## C2H4(ads) on the mixed Si–Ti termination of C54-TiSi2(131) (unit cell edges a < b < c)
detailed balance with unit sticking on rev-vdW-DF2 results
remark: this method missed its lab check on binding energies
log10 k_des(200 °C) in s⁻¹: 3.5
log10 k_des(300 °C) in s⁻¹: 5.9
log10 k_des(400 °C) in s⁻¹: 7.6

## SiHF* → SiH* + F* on the Si-terminated NbSi2(10-12) surface
harmonic transition-state theory on RPBE//rev-vdW-DF2 results
remark: the surface itself rearranges
log10 k_fwd (s⁻¹) at 200 °C: 5.2
log10 k_fwd (s⁻¹) at 300 °C: 6.5
log10 k_fwd (s⁻¹) at 400 °C: 7.4
log10(k_rev/s⁻¹) at 300 °C, per site at unit coverages: 5.9